* trigonal PtNiSe2Br2 (space group #164), temperature: 300: r²SCAN+rVV10 (remark: without scattering by spins) highest directional κ_L at 300 K (r2SCAN+vdW) 24.0 W m-1 K-1, Tr(κ_L)/3 of the isotopically pure material at 300 K (BTE, r2SCAN functional) 16.89 W m-1 K-1, BTE-calculated LTC along the a axis at 300 K using r2SCAN 24.01 W m-1 K-1, κ_L along b at 300 K (r2SCAN, phonon BTE) 24.01 W m-1 K-1, c-axis phonon thermal conductivity κ_ph at T = 300 K (Boltzmann transport equation, r²SCAN meta-GGA) 0.59 W m-1 K-1